Computed values

- CsHgI2Br in Pmm2: HSE06 calculated band gap 2.5 eV
- IrPd5Te4 in C2: r²SCAN+rVV10 width of the spectral range with hyperbolic behavior 0.00 eV, CIE 1976 a,b chroma 7, CIELAB lightness 81, CIE a* -2, b* value 6, minimum plasma energy over polarizations 2.77 eV
- ZrGa3SiTe in P4/nmm: r2SCAN heat of formation -0.3 eV/atom
- Nb4Sb2TaTe2 in C2/m: PBEsol, Reuss's bound at 300 K Reuss-averaged bulk modulus at 300 K (PBEsol) 101.5 GPa
- Bi2InKO6 in R3: r2SCAN crystallographic density D_x 7.58 g/cc, energy relative to competing phases 32 meV per atom, cohesion energy 3.88 eV/atom
- B5F3GeO7 in Cc: GW (G₀W₀@r²SCAN) calculated band gap 8.7 eV
- CdO4Zn3 in Pmn21: r²SCAN+rVV10 heat of formation -1.5 eV/atom
- Al4CaNa in F-43m: r2SCAN heat of formation -0.2 eV/atom
- O3W in Ima2: r2SCAN crystallographic density D_x 7.07 g/cc, energy relative to competing phases 10 meV per atom, cohesion energy 6.41 eV/atom; vs measured: O3W (P21/c): density = 7.16 g/cm³ (crystalline, approximate), cohesive energy = 2439.8 kJ/mol (atomisation enthalpy at 298 K)
- Br6Li3Y in C2/m: r²SCAN+rVV10 calculated band gap 4.5 eV
- AlInS4Si in I222: r2SCAN net magnetic moment μ 0.0 μ_B/atom
- calcite-type GaBO3 in R-3c: G₀W₀@r²SCAN (with r²SCAN's spin-orbit coupling added) calculated direct bandgap E_g,dir (G0W0 with SOC) 7.26 eV, calculated offset of the smallest direct gap above the band gap in G0W0 with SOC 0.00 eV
- RbNa3HF3 in Pm-3m: r2SCAN net magnetic moment μ 0.0 μ_B/atom
- YGaI in P-3m1: r²SCAN+rVV10 crystallographic density D_x 5.53 g/cc, cohesion energy 4.17 eV/atom, DOS(E_F) 0.209 per eV per atom
- LiSbSr in P63/mmc: r²SCAN+rVV10, averaged at 300 K mean hole effective mass m_h* 0.312 m_0
- CdPtSr in Pnma: r2SCAN crystallographic density D_x 9.01 g/cc, energy relative to competing phases -32 meV per atom, DOS(E_F) 0.33 per eV per atom
- AlI3 in Pnma: DD-r²SCANH with spin-orbit coupling smallest vertical gap relative to the band gap E_g, both from DD-r2SCANH 0.15 eV
- Si3Zr2 in Pmmn: phonons alone in r²SCAN, at 300 K electronic mean free path ℓ at T = 300 K calculated with r²SCAN 10.1 nm
- F4Hg2Pd in Immm: optB86b-vdW crystallographic density D_x 7.65 g/cc, energy relative to competing phases 45 meV per atom
- O4SeTi in P-1: HSE06 calculated band gap 3.8 eV
- Br3Ge2La3 in C2/m: r²SCAN+rVV10, from the Fermi surface mean plasma frequency 1.77 eV
- B2Ir2Nb in Cc: r2SCAN net magnetic moment μ 0.0 μ_B/atom
- LiLuMgN2 in P3m1: r2SCAN mean sound velocity (Debye average) 4.44 km/s, maximum speed of sound in any direction 7.02 km/s, lowest elastic wave velocity along any direction 3.67 km/s, polycrystalline acoustic impedance 44.3 MRayl, Cahill's glass limit of the phonon thermal conductivity at 300 K 1.30 W/(m K)
- SbBr2 in C2/m: r²SCAN+D4 crystallographic density D_x 4.37 g/cc, energy relative to competing phases 64 meV per atom
- I5KO13 in C2: r²SCAN+rVV10 net magnetic moment μ 0.0 μ_B/atom
- CsF4OV in P4: HSE06 calculated band gap 5.3 eV
- Ca3Ga2As4 in C2/c: r²SCAN+rVV10 m*_DOS,e 0.69 m_0, electron effective mass in the lightest direction 0.37 m_0, largest principal value of the conduction-band effective mass tensor 0.62 m_0, vertical energy gap from the conduction band edge to the next band up 0.24 eV, m*_DOS,h 0.31 m_0, effective hole mass m_h* along the direction of smallest mass 0.16 m_0
- CoO6PaSr2 in R-3, temperature: 300: Boltzmann equation in PET-MAD, on a structure that the potential relaxed and DFT didn't isotropic average of the lattice thermal conductivity κ_l at 300 K from MLP-based BTE calculations 4.02 W/(m K), lattice thermal conductivity along the most conductive direction at 300 K from the Boltzmann transport equation with a machine-learned potential 4.05 W/(m K), LTC in the most thermally resistive direction at 300 K from the phonon Boltzmann equation with MLIP force constants 3.96 W/(m K), highest-to-lowest directional ratio of lattice thermal conductivity κ_l at 300 K obtained by solving the BTE with a machine learning potential (MLP) 1.02, average lattice thermal conductivity without isotope scattering at 300 K from the Boltzmann transport equation with a machine-learned interatomic potential 4.03 W/(m K), mode-averaged relative phonon linewidth ⟨Γ/ω⟩ (MLFF + BTE, 300 K) 2.5 %
- GeTe6Ti in C2/m: r²SCAN+D4 atomic volume 30 Å3/atom
- orthorhombic PdSn: r2SCAN crystallographic density D_x 9.60 g/cc, energy relative to competing phases -45 meV per atom, cohesion energy 4.19 eV/atom, DOS(E_F) 0.25 per eV per atom
- Bi2NiSe in R-3m: PBEsol atomic volume 24 Å3/atom
- CsRbSiTe3 in C2/m: r²SCAN+rVV10 atomic volume 42 Å3/atom